clean (100) facet of the cubic polymorph of TaN (distorted structure), Zr atom (bonded to 4 Cl, and to N and 2 Ta of the surface) of intact adsorbed ZrCl4, θ = 0.65 nm⁻² by r2SCAN ΔSCF on r2SCAN+rVV10 geometries (remark: its lab check passed, but had no case like this; the thin slab distorts; the surface is metastable, as it has a lower form; the slab is probably too thin, so it may be 0.4 eV off; its calibration, in a metal, may not carry over; less sure for a transition metal in a compound) → EB(Zr 3d5/2) (EF = 0, calibrated to one experimental line) 179.97 eV
YAG (yttrium aluminum garnet), Cu incorporated on the Y sublattice by hybrid DFT (HSE06) (remark: this charge state isn't settled) → nearest-neighbour Cu–O distance, charge state +3 1.83 Å, Cu off-site displacement, q = +3 1.02 Å, nearest-neighbour Cu–O distance, charge state +1 1.90 Å, Cu off-site displacement, q = +1 0.86 Å, nearest-neighbour Cu–O distance, charge state 0 1.91 Å, Cu off-site displacement, q = 0 0.82 Å
GaN (gallium(III) nitride), Cd–F complex (Cd_Ga–F_i), charge -1, C1 but nearly Cs symmetry, local vibrational mode: the 7th highest of 8, in a phonon gap by DFT (r2SCAN) (remark: its lab check passed, but had no case like this) → mode frequency (harmonic) 398 cm^-1, harmonic wavenumber after ¹⁴N → ¹⁵N isotope substitution at an N site 2.27 Å from the defect F atom 392 cm^-1
N dangling bond back-bonded to two Si with H added, near the interface of Si3N4 with the polar faces of Al0.25Ga0.75N, interface 2 between Al0.25Ga0.75N (N face, (000-1)) and amorphous Si3N4, 1.8 Å into the Si3N4 by HISS (remark: one site in one model; shallow levels aren't counted; a lower structure may be missing) → stable charge state for EF from EV to EC in Al0.25Ga0.75N 0.00 e
bare rutile SnO2(110), ordered monolayer of the sulfonic acid C12H26O3S (R-SO3H → RSO3* + H*, R = dodecyl, H* on a surface anion), 2.33 molecules per nm², 1 per cell by rev-vdW-DF2 (remark: sensitive to the slab's thickness) → gauche defect count of the molecular tails 0 per cell, average number of bonds formed with the substrate 2 per molecule, mean molecule–substrate oxygen–tin bond distance 2.17 Å
amorphous In-Ga-Zn oxide (In:Ga:Zn = 2:3:1), Ga atom (bonded to 5 O; 3.54 Å from the defect) at interstitial H (charge +1; as a hydroxyl; nearest metals Ga at 2.4 Å, Ga at 2.5 Å, Ga at 2.6 Å, In at 2.8 Å and Zn at 2.8 Å) by LAK on r2SCAN geometries (remark: such values missed their lab check; a learned potential made the glass; the sign means little, as η is near 1) → ⁷¹Ga quadrupolar coupling constant C_Q 16.6 MHz
gas-phase reaction CoCp(CO)2 + Si(OCH3)(OSiH3)3 → Co(CH3O)(CO)2 + Si(OSiH3)3(cyclo[CHCHCHCHCH]), second reactant: a molecular model of a methoxy group; surface modeled: silica by PBE0-D3(BJ)//ωB97X-D3(BJ) (remark: not checked against measurements; a lower saddle may exist) → relative enthalpy of the triplet transition state for step 2 of 2 at 298 K (separated reactants = 0) 148.7 kJ mol⁻¹
AlH(CH3)2* → AlH(CH3)* + CH3* on Al/Ir-terminated IrAl(110) with 15.6 Ir/nm² preadsorbed, cell cross-section 1.02 nm^2 by harmonic transition-state theory on RPBE//rev-vdW-DF2 (remark: a bond is so stretched that an adsorbate may be little more than its pieces; a pose with a barely broken bond is lower; an adsorbed state may be short-lived; it may split as it lands; further bonds break past the saddle) → 200 °C forward rate constant, log10(k/s⁻¹) 8.8, 300 °C forward rate constant, log10(k/s⁻¹) 9.4, 400 °C forward rate constant, log10(k/s⁻¹) 9.9
SiH3CH3 adsorbed on C-precovered (11.1 nm⁻²) Si-terminated Mo3Si(110), cell cross-section 1.35 nm^2 by r2SCAN+rVV10//rev-vdW-DF2 (remark: the same calculation in rev-vdW-DF2 missed its lab check on clean surfaces; the surface itself rearranges; the layer rearranges into a lower form than its reference; an adsorbed state may be short-lived; it may split as it lands; the layer has a lower arrangement that the search missed; may include a further rebuilding of the surface) → ΔE_ads (negative for stable adsorption) -0.45 eV
LiAl (Fd-3m), interstitial C next to a vacancy of Li, in a hole beside the vacant site by r2SCAN + defect scattering theory (remark: not checked against measurements; may depend on the cell's size) → residual resistivity increase per at.% of defects, dilute limit 190 μΩ cm per at.%
amorphous 5:1:6 indium-gallium-zinc oxide, O atom (bonded to 1 In, 1 Ga and 2 Zn; 3.52 Å from the defect) at interstitial H (charge -1; as a hydroxyl; nearest metals In at 2.7 Å, Zn at 2.7 Å, Ga at 2.8 Å, Zn at 2.8 Å and Zn at 3.3 Å) by HSE06 on r2SCAN geometries (remark: such values missed their lab check; a learned potential made the glass; it may ionize in a larger cell; metals trap two of the electrons, and in HSE06 such forms are almost never as stable as charge +1) → nuclear quadrupole coupling constant C_Q of ¹⁷O -2.17 MHz
interstitial O near the interfaces of HfO2 on an interfacial SiO2 layer on Si(110), in amorphous SiO2, 0.7 Å from interface 1 (SiO2 on the top Si(110) surface), bonded to 2 Si for q = 0 and 2 Si for q = -2 by hybrid DFT (HSE06) (remark: one site in one model; one charge is only metastable; its rebonding leaves an atom further out short of a bond; the defect moves or rebonds away from this site; its depth differs with its charge; this method missed its lab check; includes rebonding) → unrelaxed charge transition level (-1 → 0, initial-state geometry) with respect to the valence band top of Si 0.43 eV, E_relax after vertical transition (-1 → 0) 3.62 eV, mass-weighted atomic displacement on charge capture or emission, ΔQ (0/-1) 15.5 amu^½ Å
a-In-Ga-O (cation ratio In:Ga = 1:5), O atom (bonded to 1 In and 2 Ga at 1.84 to 2.40 Å), quenched, defect-free, sample ID 4 by LAK on r2SCAN geometries (remark: such values missed their lab check; a learned potential made the glass) → nuclear quadrupole coupling constant C_Q of ¹⁷O 4.79 MHz
Si (silicon), C–C complex (C_Si–C_Si), total magnetization (μB): 1 for q = -1, 0 for q = -2 by HISS (remark: the pair isn't bound at some charges; such values missed their lab check) → photoluminescence linewidth at 0 K for recombination of a valence-band hole with the defect in charge state -2 0.19 eV
As2Se3 in non-crystalline form, one H2O molecule, static, min.-energy site, 1 cell, d(center–nearest atom) = 3.02 Å in pristine glass, min. contact d(H···Se) = 2.50 Å by r2SCAN+rVV10 (remark: a learned potential made the glass) → 7th highest harmonic eigenfrequency of the guest with the glass immobilised 150 cm^-1, 8th highest harmonic eigenfrequency of the guest with the glass immobilised 100 cm^-1, 9th highest harmonic eigenfrequency of the guest with the glass immobilised 80 cm^-1
abstraction HfI4(g) + GeH3(g) → HfI3(g) + GeH3I(g) by transition-state theory with Eckart tunneling on PBE0-D3(BJ)//ωB97X-D3(BJ) (remark: not checked against measurements; part of the path wasn't followed, so the barrier may be higher; strong spin-orbit coupling is left out) → log10 of the bimolecular rate constant in cm³/(molecule·s) at 100 °C (high-pressure limit) -19.6, log10 of the bimolecular rate constant in cm³/(molecule·s) at 200 °C (high-pressure limit) -18.4, log10 of the bimolecular rate constant in cm³/(molecule·s) at 300 °C (high-pressure limit) -17.5, log10 of the bimolecular rate constant in cm³/(molecule·s) at 400 °C (high-pressure limit) -16.9
the reaction SiHCl3* → SiHCl2* + Cl* on Si-terminated C54-TiSi2(111) precovered with 3.7 N(CH3)2 per nm², 1.36 nm² cell by harmonic transition-state theory on RPBE//rev-vdW-DF2 (remark: the barrier may be too high, as the path starts above the reactants' lowest state; the surface itself rearranges; only an estimate, as no saddle converged; the reactant is unbound in this method, so this means little) → 200 °C forward rate constant, log10(k/s⁻¹) -14.3, 300 °C forward rate constant, log10(k/s⁻¹) -9.8, 400 °C forward rate constant, log10(k/s⁻¹) -6.7
Sn_Ga near the a-Al2O3/a-InGa3Zn2O8 interface, a-InGa3Zn2O8 side, 1.1 Å from interface 1, site with 4 O nearest neighbors by DFT (r2SCAN) (remark: one site in one model; shallow levels aren't counted) → stable charge q between the valence and conduction band edges of a-InGa3Zn2O8 1 e
C (carbon) (Fd-3m, no. 227), substitutional Na, +1 charge state with 2 unpaired e⁻ by r2SCAN + T-matrix (remark: not checked against measurements; leaves out scattering by the defect's spin or reorientation; rough, as its spin state depends on the k-points) → lowest resonant phonon-scattering frequency, sharp or broad, from the scattering phase shifts 6.2 THz
AlN (aluminum nitride), Ga–vacancy complex (Ga_Al–V_N), spin state with total moment 0 μB for defect charge -1 and 1 μB for defect charge -2, metastable form of the defect at charge -1 by DD-r2SCAN (remark: a lower electronic state was found; such values missed their lab check) → photoluminescence linewidth at 0 K for recombination of a valence-band hole with the defect in charge state -2 0.47 eV
W2C (P-31m), interstitial Ir by DFT (r2SCAN) → Ir Bader charge -0.56 e, μ(Ir) 0 μ_B, Ω_rel 15.3 Å³, nearest Ir–C separation 2.13 Å, nearest Ir–W separation 2.51 Å
product complex of the gas-phase abstraction Co(tmeda)Cl2 + OH → Co(CH3N(CH2)CH2CH2N(CH3)CH3)Cl2 + H2O, triplet; tmeda: tetramethylethylenediamine by ωB97X-D3(BJ) (remark: spin-contaminated) → r_C–H (bond cleaved in the reaction) 3.28 Å, Mayer bond order of the C–H bond broken in the reaction 0.00, separation of the oxygen and hydrogen atoms between which the reaction forms a bond 0.97 Å, Mayer bond index of the O-H bond that the reaction creates 0.94
Al occupying Si sites at the coincidence-lattice interface of tetragonal WSi2(110) against N-terminated TiN(111), substitution at the most compressed Si site, coverage one solute per 0.71 nm², 4 and 9 surface cells matched, relative rotation 0.2°, TiN strained 1.2% and 0.4% by DFT (r2SCAN) (remark: not checked against measurements; an idealized interface, with no sites tried inside the TiN) → bulk-to-segregation-site energy difference for the solute, substitutional in bulk WSi2 as reference (negative = exothermic segregation) -0.66 eV
CdTe (cadmium telluride), Ir incorporated on the Cd sublattice, each chemical potential set to the energy per atom of the pure element by rev-vdW-DF2 with HSE06 band edges (remark: not checked against measurements) → formation energy ΔEf with the Fermi level at the center of the bandgap 3.10 eV, preferred defect charge q with the electron chemical potential at mid-gap 0.00 e
hydroxylated (0001) surface of α-Al2O3 at a bridging OH coverage of 15.3 nm⁻², band of the bend of OH bonded to two Al (mixed with the rock of CH3 bonded to Si; the lower in wavenumber of 2 such; 6 modes per cell) at the reacting site before the step O-SiMe3* + TiCl4 → O-TiCl3* + SiMe3Cl (earlier: SiMe3(NMe2) binds at O-H and loses NMe2 as HNMe2), supercell cross-section 1.4 nm² by r2SCAN+rVV10 (remark: not checked against measurements) → surface-normal component of the infrared intensity per cell 65 km/mol
interstitial oxygen near the interface of an Al2O3 layer on Ga-terminated GaAs(001), 0.5 Å into the GaAs from interface 2, the lower cation-terminated (001) face of GaAs against Al2O3, bonded to 1 As + 1 Ga at charge 0, bonded to 1 Al + 2 Ga at charge -2 by hybrid DFT (HSE06) (remark: one site in one model) → net spin magnetic moment in charge state 0 0.00 μ_B, distance from the O atom to its nearest bonded neighbor, As, in the 0 charge state 1.740 Å, intrinsic atomic orbital (IAO) partial charge of O in charge state 0 -0.78 e
hydroxylated monoclinic HfO2(001), with 7.6 bridging OH per nm², C atom (in C2H5Zn; bonded to 2 H, C and Zn) of the adsorbed product of the step O-H* + ZnEt2 → O-ZnEt* + C2H6, coverage 0.95 per nm² by PBEsol ΔSCF on r2SCAN+rVV10 geometries (remark: its lab check passed, but had no case like this; the product may have lower forms) → C 1s core ionization energy (relative to the vacuum level of the surface with no adsorbate, calibrated using one experimental peak) 288.56 eV
clean NiAl(110) slab, surface Al atom (bonded to 6 Ni and 4 Al, and to Cl and W of the adsorbate; 0.1 Å above the adsorbate-free surface's top heavy atom) beside intact adsorbed WCl6, θ = 1.08 nm⁻² by r2SCAN+rVV10 (remark: partly dissociated, with a bond stretched by over 18%; may be in another magnetic state; at best metastable, as a reacted form is lower) → minimum bond distance r_min(Al–Ni) 2.46 Å, largest bonded Al–Ni distance 2.57 Å, min. Al-Al bond distance 2.88 Å, longest Al–Al bond 3.02 Å, d(Al–Cl_ads) 2.35 Å, d(Al–W_ads) 3.04 Å
bare MgO(100), Si atom (bonded to 2 H and 2 N, and to O of the surface) of intact adsorbed SiH2(NEt2)2, coverage 0.57 per nm² by r2SCAN on r2SCAN+rVV10 geometries → Bader atomic charge q(Si) in the electronic ground state 2.96 e, QTAIM charge of Si in the presence of the core hole, including the hole's charge 2.53 e, number of electrons gained by the adsorbate on core-hole formation from Bader analysis, which overestimates the charge transfer 0.27
a bilayer of HfSSe (S-Hf-Se from the bottom) on GaSe midway between AbbA BaC and AbbA CbA stacking, sites lettered from the bottom, anions in capitals, strained to a common lattice by rev-vdW-DF2 (remark: not checked against measurements) → potential step ΔV (upper minus lower vacuum) -75.6 mV
amorphous In-Ga oxide (In:Ga = 2:1), Ga atom (bonded to 5 O; 2.54 Å from the defect) at interstitial H (charge -1; as a hydroxyl; nearest metals Ga at 2.5 Å, In at 2.6 Å, In at 2.7 Å, Ga at 2.8 Å and In at 3.5 Å) by DFT (r2SCAN) (remark: such values missed their lab check; a learned potential made the glass; it may ionize in a larger cell; metals trap two of the electrons, and in HSE06 such forms are almost never as stable as charge +1) → ⁷¹Ga quadrupolar coupling constant C_Q -12.3 MHz, quadrupolar asymmetry parameter ηQ 0.19
m-zirconium dioxide, Nb–Si complex (Nb_Zr–Si_Zr), charge -1, spin 1, about C1 symmetry, nucleus: Zr with 7 O at 2.07 to 2.26 Å, 3.45 Å from the atom with the most spin by r2SCAN on HSE06 geometries (remark: hardly checked against measurements for such a metal; the isotropic part is numerically unsure by about 3 MHz; the isotropic part lacks core polarization; in a test radical the isotropic part was over 25% off the all-electron value) → ⁹¹Zr isotropic hyperfine coupling constant -3.23 MHz